DFT results

amorphous ternary oxide containing indium and zinc in a mole ratio of 5 to 1, O atom (bonded to 2 In and 1 Zn; 3.27 Å from the defect) at two interstitial H from a split H2 (charge 0; as one H on metal and a hydroxyl; the metals nearest to either H are In at 1.8 Å, Zn at 2.3 Å, Zn at 2.4 Å, In at 2.8 Å and In at 2.8 Å)
functional: DFT (r2SCAN)
remark: not checked against measurements; a learned potential made the glass; with the core hole its sign may differ
ΔEB(O 1s, initial state) with respect to the pristine-film O average: -0.47 eV
O 1s binding energy shift in the initial-state approximation, relative to the same atom without the defect: -0.07 eV

amorphous phase of In-Ga-Zn-O with 10:1:1 cation stoichiometry, O atom (bonded to 4 In; 3.49 Å from the defect) at interstitial H (charge -1; as H on metal; nearest metals In at 1.8 Å, Ga at 2.3 Å, In at 2.9 Å, In at 2.9 Å and In at 3.7 Å)
functional: DFT (r2SCAN)
remark: not checked against measurements; a learned potential made the glass; usually not the lowest form at this charge; without the cell's charged background, about 0.2 eV higher per unit of positive charge; with the core hole its sign may differ
ΔEB(O 1s, initial state) with respect to the pristine-film O average: -0.07 eV
O 1s binding energy shift in the initial-state approximation, relative to the same atom without the defect: -0.01 eV

amorphous ternary oxide containing indium and zinc in a mole ratio of 1 to 3, O atom (bonded to 1 In and 3 Zn; 2.99 Å from the defect) at an O vacancy holding one H (charge -1; as H on metal; the missing O was bonded to 2 In and 2 Zn; nearest metals Zn at 2.1 Å, In at 2.2 Å, In at 2.3 Å, Zn at 2.8 Å and Zn at 3.0 Å)
functional: DFT (r2SCAN)
remark: not checked against measurements; a learned potential made the glass; it may ionize in a larger cell; metals trap two of the electrons, and in HSE06 such forms are almost never as stable as charge +1; without the cell's charged background, about 0.2 eV higher per unit of positive charge; with the core hole its sign may differ
ΔEB(O 1s, initial state) with respect to the pristine-film O average: -0.14 eV
O 1s binding energy shift in the initial-state approximation, relative to the same atom without the defect: -0.15 eV

amorphous phase of In-Ga-Zn-O with 1:4:1 cation stoichiometry, O atom (bonded to 1 In and 2 Ga; 3.03 Å from the defect) at an O vacancy (charge 0; the missing O was bonded to 3 Ga; nearest metals Ga at 1.4 Å, Ga at 1.7 Å, Ga at 2.4 Å, Ga at 3.5 Å and In at 3.6 Å)
functional: DFT (r2SCAN)
remark: not checked against measurements; a learned potential made the glass; with the core hole its sign may differ
ΔEB(O 1s, initial state) with respect to the pristine-film O average: -0.05 eV
O 1s binding energy shift in the initial-state approximation, relative to the same atom without the defect: -0.26 eV

underdense amorphous InGaZnO4 of density 4.75 g/cm³, O atom (bonded to 1 Ga and 2 Zn; 2.67 Å from the defect) at an O vacancy holding two H (charge 0; as two H on metals; the missing O was bonded to 1 In and 3 Zn; nearest metals Zn at 1.8 Å, In at 1.9 Å, Zn at 2.0 Å, Zn at 3.2 Å and Zn at 3.2 Å)
functional: DFT (r2SCAN)
remark: not checked against measurements; a learned potential made the glass; includes a lasting rearrangement of the glass; with the core hole its sign may differ
ΔEB(O 1s, initial state) with respect to the pristine-film O average: 0.04 eV
O 1s binding energy shift in the initial-state approximation, relative to the same atom without the defect: 0.27 eV

amorphous Ga-Zn oxide (Ga:Zn = 1:1), O atom (bonded to 2 Ga and 1 Zn; 2.64 Å from the defect) at interstitial H (charge +1; as a hydroxyl; nearest metals Zn at 2.4 Å, Ga at 2.4 Å, Zn at 2.4 Å, Ga at 2.6 Å and Zn at 3.0 Å)
functional: DFT (r2SCAN)
remark: not checked against measurements; a learned potential made the glass; without the cell's charged background, about 0.2 eV higher per unit of positive charge; with the core hole its sign may differ
ΔEB(O 1s, initial state) with respect to the pristine-film O average: 0.23 eV
O 1s binding energy shift in the initial-state approximation, relative to the same atom without the defect: 0.14 eV

amorphous form of Ga2O3, O atom (neighbours Ga at 1.87 Å (which has 4 O), Ga at 1.87 Å (4 O), Ga at 2.10 Å (4 O); 2.22 Å from the defect) at an O vacancy holding one H (charge -1; as H on metal; the missing O was bonded to 3 Ga; nearest metals Ga at 2.0 Å, Ga at 2.0 Å, Ga at 2.6 Å, Ga at 2.7 Å and Ga at 3.0 Å)
functional: DFT (r2SCAN)
remark: not checked against measurements; a learned potential made the glass; metals trap two of the electrons; without the cell's charged background, about 0.2 eV higher per unit of positive charge; with the core hole its sign may differ
ΔEB(O 1s, initial state) with respect to the pristine-film O average: -0.36 eV
O 1s binding energy shift in the initial-state approximation, relative to the same atom without the defect: -0.81 eV

amorphous ternary oxide containing gallium and zinc in a mole ratio of 5 to 1, O atom (of a hydroxyl; neighbours Ga at 1.89 Å (which has 5 O), Ga at 1.89 Å (4 O); H at 1.001 Å; 1.0 Å from the defect) at interstitial H (charge -1; as a hydroxyl; nearest metals Ga at 2.4 Å, Ga at 2.5 Å, Ga at 2.5 Å, Ga at 2.6 Å and Zn at 2.6 Å)
functional: DFT (r2SCAN)
remark: not checked against measurements; a learned potential made the glass; metals trap two of the electrons; includes a lasting rearrangement of the glass; without the cell's charged background, about 0.2 eV higher per unit of positive charge; with the core hole its sign may differ
ΔEB(O 1s, initial state) with respect to the pristine-film O average: 0.75 eV
O 1s binding energy shift in the initial-state approximation, relative to the same atom without the defect: 1.26 eV

amorphous ternary oxide containing indium and gallium in a mole ratio of 1 to 5, O atom (bonded to 3 Ga; 2.68 Å from the defect) at an O vacancy with one H 2.9 Å away (charge -1; as H on metal; the missing O was bonded to 4 Ga; the metals nearest to the vacant site are Ga at 1.4 Å, Ga at 1.5 Å, Ga at 2.4 Å, Ga at 3.5 Å and Ga at 3.8 Å)
functional: DFT (r2SCAN)
remark: not checked against measurements; a learned potential made the glass; metals trap two of the electrons, and in HSE06 such forms are almost never as stable as charge +1; without the cell's charged background, about 0.2 eV higher per unit of positive charge; with the core hole its sign may differ
ΔEB(O 1s, initial state) with respect to the pristine-film O average: 0.17 eV
O 1s binding energy shift in the initial-state approximation, relative to the same atom without the defect: 0.05 eV

amorphous phase of In-Ga-Zn-O with 1:3:2 cation stoichiometry, O atom (bonded to 1 In, 1 Ga and 2 Zn; 2.79 Å from the defect) at an O vacancy holding one H (charge -1; as H on metal; the missing O was bonded to 2 Ga and 1 Zn; nearest metals Ga at 1.6 Å, Zn at 1.7 Å, Ga at 1.9 Å, Ga at 2.9 Å and Zn at 3.4 Å)
functional: DFT (r2SCAN)
remark: not checked against measurements; a learned potential made the glass; it may ionize in a larger cell; metals trap two of the electrons, and in HSE06 such forms are almost never as stable as charge +1; without the cell's charged background, about 0.2 eV higher per unit of positive charge; with the core hole its sign may differ
ΔEB(O 1s, initial state) with respect to the pristine-film O average: 0.06 eV
O 1s binding energy shift in the initial-state approximation, relative to the same atom without the defect: -0.23 eV

amorphous phase of In-Ga-Zn-O with 2:1:2 cation stoichiometry, O atom (bonded to 2 Ga and 1 Zn; 2.15 Å from the defect) at an O vacancy holding two H (charge +2; as one H on metal and a hydroxyl; the missing O was bonded to 3 In and 1 Zn; nearest metals Zn at 1.9 Å, In at 2.1 Å, In at 2.2 Å, Ga at 3.7 Å and In at 3.8 Å)
functional: DFT (r2SCAN)
remark: not checked against measurements; a learned potential made the glass; without the cell's charged background, about 0.2 eV higher per unit of positive charge; with the core hole its sign may differ
ΔEB(O 1s, initial state) with respect to the pristine-film O average: 0.34 eV
O 1s binding energy shift in the initial-state approximation, relative to the same atom without the defect: 0.48 eV

amorphous ternary oxide containing indium and zinc in a mole ratio of 1 to 2, O atom (neighbours Zn at 1.92 Å (which has 3 O), In at 2.10 Å (5 O), Zn at 2.11 Å (5 O), In at 2.19 Å (5 O); 2.94 Å from the defect) at an O vacancy holding one H (charge +1; as H on metal; the missing O was bonded to 1 In and 3 Zn; nearest metals Zn at 1.9 Å, Zn at 1.9 Å, In at 2.4 Å, Zn at 2.8 Å and In at 3.0 Å)
functional: DFT (r2SCAN)
remark: not checked against measurements; a learned potential made the glass; includes a lasting rearrangement of the glass; without the cell's charged background, about 0.2 eV higher per unit of positive charge; with the core hole its sign may differ
ΔEB(O 1s, initial state) with respect to the pristine-film O average: 0.08 eV
O 1s binding energy shift in the initial-state approximation, relative to the same atom without the defect: -0.32 eV

amorphous ternary oxide containing gallium and zinc in a mole ratio of 2 to 1, O atom (bonded to 3 Ga; 2.97 Å from the defect) at an O vacancy (charge +2; the missing O was bonded to 2 Ga and 1 Zn; nearest metals Ga at 1.8 Å, Zn at 2.3 Å, Ga at 2.4 Å, Ga at 3.1 Å and Ga at 3.1 Å)
functional: DFT (r2SCAN)
remark: not checked against measurements; a learned potential made the glass; without the cell's charged background, about 0.2 eV higher per unit of positive charge; with the core hole its sign may differ
ΔEB(O 1s, initial state) with respect to the pristine-film O average: 0.77 eV
O 1s binding energy shift in the initial-state approximation, relative to the same atom without the defect: 0.29 eV

amorphous phase of In-Ga-Zn-O with 5:1:6 cation stoichiometry, O atom (bonded to 2 In and 1 Zn; to 3 In and 1 Zn without the defect; 3.26 Å from the defect) at an O vacancy holding one H (charge +1; as H on metal; the missing O was bonded to 3 In; nearest metals In at 2.1 Å, In at 2.3 Å, In at 2.5 Å, Zn at 3.4 Å and In at 3.5 Å)
functional: DFT (r2SCAN)
remark: not checked against measurements; a learned potential made the glass; without the cell's charged background, about 0.2 eV higher per unit of positive charge; with the core hole its sign may differ
ΔEB(O 1s, initial state) with respect to the pristine-film O average: 0.06 eV
O 1s binding energy shift in the initial-state approximation, relative to the same atom without the defect: -0.03 eV

amorphous phase of In-Ga-Zn-O with 3:1:1 cation stoichiometry, O atom (bonded to 1 Ga and 2 Zn; 3.12 Å from the defect) at an O vacancy (charge 0; the missing O was bonded to 2 In and 2 Zn; nearest metals Zn at 1.6 Å, Zn at 1.8 Å, In at 1.8 Å, In at 2.5 Å and Zn at 3.7 Å)
functional: DFT (r2SCAN)
remark: not checked against measurements; a learned potential made the glass; with the core hole its sign may differ
ΔEB(O 1s, initial state) with respect to the pristine-film O average: -0.28 eV
O 1s binding energy shift in the initial-state approximation, relative to the same atom without the defect: 0.08 eV

amorphous phase of In-Ga-Zn-O with 3:2:1 cation stoichiometry, O atom (bonded to 3 In; 3.25 Å from the defect) at an O vacancy holding two H (charge 0; as two H on metals; the missing O was bonded to 3 In and 1 Ga; nearest metals In at 2.1 Å, Ga at 2.2 Å, In at 2.4 Å, In at 2.4 Å and Ga at 3.7 Å)
functional: DFT (r2SCAN)
remark: not checked against measurements; a learned potential made the glass; with the core hole its sign may differ
ΔEB(O 1s, initial state) with respect to the pristine-film O average: -1.19 eV
O 1s binding energy shift in the initial-state approximation, relative to the same atom without the defect: -0.03 eV

amorphous phase of In-Ga-Zn-O with 5:1:3 cation stoichiometry, O atom (bonded to 2 In and 2 Zn; 3.40 Å from the defect) at an O vacancy holding one H (charge +1; as H on metal; the missing O was bonded to 2 In and 2 Zn; nearest metals Zn at 1.9 Å, Zn at 2.0 Å, In at 2.2 Å, In at 2.4 Å and Ga at 3.3 Å)
functional: DFT (r2SCAN)
remark: not checked against measurements; a learned potential made the glass; without the cell's charged background, about 0.2 eV higher per unit of positive charge; with the core hole its sign may differ
ΔEB(O 1s, initial state) with respect to the pristine-film O average: -0.44 eV
O 1s binding energy shift in the initial-state approximation, relative to the same atom without the defect: -0.05 eV

amorphous ternary oxide containing indium and gallium in a mole ratio of 2 to 1, O atom (bonded to 1 In and 2 Ga; 2.61 Å from the defect) at an O vacancy (charge +2; the missing O was bonded to 4 In; nearest metals In at 2.2 Å, In at 2.4 Å, In at 2.6 Å, In at 2.7 Å and In at 3.5 Å)
functional: DFT (r2SCAN)
remark: not checked against measurements; a learned potential made the glass; without the cell's charged background, about 0.2 eV higher per unit of positive charge; with the core hole its sign may differ
ΔEB(O 1s, initial state) with respect to the pristine-film O average: 0.12 eV
O 1s binding energy shift in the initial-state approximation, relative to the same atom without the defect: 0.70 eV

amorphous phase of In-Ga-Zn-O with 1:2:1 cation stoichiometry, O atom (bonded to 1 In, 1 Ga and 1 Zn; 3.14 Å from the defect) at interstitial H (charge -1; as H on metal; nearest metals Ga at 1.6 Å, Zn at 2.2 Å, Zn at 2.6 Å, Ga at 3.1 Å and Ga at 3.2 Å)
functional: DFT (r2SCAN)
remark: not checked against measurements; a learned potential made the glass; usually not the lowest form at this charge; includes a lasting rearrangement of the glass; without the cell's charged background, about 0.2 eV higher per unit of positive charge; with the core hole its sign may differ
ΔEB(O 1s, initial state) with respect to the pristine-film O average: -1.07 eV
O 1s binding energy shift in the initial-state approximation, relative to the same atom without the defect: -0.38 eV

amorphous phase of In-Ga-Zn-O with 1:1:4 cation stoichiometry, O atom (bonded to 1 Ga and 3 Zn; 2.74 Å from the defect) at interstitial H (charge -1; as H on metal; nearest metals Zn at 1.6 Å, Zn at 1.8 Å, Zn at 2.7 Å, Zn at 3.0 Å and Ga at 3.1 Å)
functional: DFT (r2SCAN)
remark: not checked against measurements; a learned potential made the glass; usually not the lowest form at this charge; without the cell's charged background, about 0.2 eV higher per unit of positive charge; with the core hole its sign may differ
ΔEB(O 1s, initial state) with respect to the pristine-film O average: 0.07 eV
O 1s binding energy shift in the initial-state approximation, relative to the same atom without the defect: -0.07 eV

amorphous ternary oxide containing gallium and zinc in a mole ratio of 1 to 5, O atom (bonded to 1 Ga and 2 Zn; 3.29 Å from the defect) at interstitial H (charge +1; as a hydroxyl; nearest metals Zn at 2.5 Å, Zn at 2.5 Å, Ga at 2.7 Å, Zn at 2.9 Å and Zn at 3.3 Å)
functional: DFT (r2SCAN)
remark: not checked against measurements; a learned potential made the glass; without the cell's charged background, about 0.2 eV higher per unit of positive charge; with the core hole its sign may differ
ΔEB(O 1s, initial state) with respect to the pristine-film O average: -0.17 eV
O 1s binding energy shift in the initial-state approximation, relative to the same atom without the defect: 0.00 eV

amorphous ternary oxide containing gallium and zinc in a mole ratio of 1 to 2, O atom (bonded to 1 Ga and 3 Zn; 3.06 Å from the defect) at an O vacancy (charge +2; the missing O was bonded to 1 Ga and 2 Zn; nearest metals Zn at 1.7 Å, Ga at 2.6 Å, Zn at 3.1 Å, Zn at 3.2 Å and Ga at 3.3 Å)
functional: DFT (r2SCAN)
remark: not checked against measurements; a learned potential made the glass; without the cell's charged background, about 0.2 eV higher per unit of positive charge; with the core hole its sign may differ
ΔEB(O 1s, initial state) with respect to the pristine-film O average: 0.31 eV
O 1s binding energy shift in the initial-state approximation, relative to the same atom without the defect: -0.08 eV

amorphous ternary oxide containing indium and zinc in a mole ratio of 1 to 1, O atom (bonded to 3 In and 1 Zn; 2.94 Å from the defect) at an O vacancy (charge 0; the missing O was bonded to 2 In and 2 Zn; nearest metals In at 1.7 Å, In at 2.0 Å, Zn at 2.1 Å, Zn at 2.5 Å and In at 3.6 Å)
functional: DFT (r2SCAN)
remark: not checked against measurements; a learned potential made the glass; with the core hole its sign may differ
ΔEB(O 1s, initial state) with respect to the pristine-film O average: -0.05 eV
O 1s binding energy shift in the initial-state approximation, relative to the same atom without the defect: -0.28 eV

amorphous ternary oxide containing indium and gallium in a mole ratio of 1 to 1, O atom (bonded to 4 In; to 3 In without the defect; 3.91 Å from the defect) at an O vacancy (charge +2; the missing O was bonded to 4 In; nearest metals In at 2.1 Å, In at 2.2 Å, In at 2.2 Å, In at 2.2 Å and Ga at 3.4 Å)
functional: DFT (r2SCAN)
remark: not checked against measurements; a learned potential made the glass; without the cell's charged background, about 0.2 eV higher per unit of positive charge; with the core hole its sign may differ
ΔEB(O 1s, initial state) with respect to the pristine-film O average: -0.37 eV
O 1s binding energy shift in the initial-state approximation, relative to the same atom without the defect: -0.02 eV

amorphous phase of In-Ga-Zn-O with 1:1:2 cation stoichiometry, O atom (bonded to 1 In, 1 Ga and 2 Zn; 2.84 Å from the defect) at interstitial H (charge -1; as H on metal; nearest metals Zn at 1.8 Å, Zn at 1.8 Å, Zn at 2.5 Å, Zn at 2.7 Å and In at 3.0 Å)
functional: DFT (r2SCAN)
remark: not checked against measurements; a learned potential made the glass; usually not the lowest form at this charge; without the cell's charged background, about 0.2 eV higher per unit of positive charge; with the core hole its sign may differ
ΔEB(O 1s, initial state) with respect to the pristine-film O average: 0.09 eV
O 1s binding energy shift in the initial-state approximation, relative to the same atom without the defect: -0.09 eV

amorphous phase of In-Ga-Zn-O with 2:1:3 cation stoichiometry, O atom (bonded to 1 In, 1 Ga and 2 Zn; 3.67 Å from the defect) at interstitial H (charge -1; as a hydroxyl; nearest metals Zn at 2.3 Å, In at 2.5 Å, Zn at 2.6 Å, In at 2.8 Å and In at 2.8 Å)
functional: DFT (r2SCAN)
remark: not checked against measurements; a learned potential made the glass; it may ionize in a larger cell; metals trap two of the electrons, and in HSE06 such forms are almost never as stable as charge +1; without the cell's charged background, about 0.2 eV higher per unit of positive charge; with the core hole its sign may differ
ΔEB(O 1s, initial state) with respect to the pristine-film O average: 0.22 eV
O 1s binding energy shift in the initial-state approximation, relative to the same atom without the defect: 0.01 eV

amorphous In2O3, O atom (bonded to 4 In; 3.11 Å from the defect) at an O vacancy holding two H (charge 0; as two H on metals; the missing O was bonded to 3 In; nearest metals In at 2.2 Å, In at 2.3 Å, In at 2.4 Å, In at 3.2 Å and In at 3.2 Å)
functional: DFT (r2SCAN)
remark: not checked against measurements; a learned potential made the glass; with the core hole its sign may differ
ΔEB(O 1s, initial state) with respect to the pristine-film O average: 0.07 eV
O 1s binding energy shift in the initial-state approximation, relative to the same atom without the defect: -0.10 eV

amorphous ternary oxide containing indium and zinc in a mole ratio of 2 to 1, O atom (bonded to 3 In and 1 Zn; 3.14 Å from the defect) at an O vacancy with one H 2.7 Å away (charge -1; as H on metal; the missing O was bonded to 3 In and 1 Zn; the metals nearest to the vacant site are In at 1.5 Å, In at 2.1 Å, Zn at 2.2 Å, In at 2.4 Å and In at 3.7 Å)
functional: DFT (r2SCAN)
remark: not checked against measurements; a learned potential made the glass; it may ionize in a larger cell; metals trap two of the electrons, and in HSE06 such forms are almost never as stable as charge +1; without the cell's charged background, about 0.2 eV higher per unit of positive charge; with the core hole its sign may differ
ΔEB(O 1s, initial state) with respect to the pristine-film O average: -0.09 eV
O 1s binding energy shift in the initial-state approximation, relative to the same atom without the defect: 0.10 eV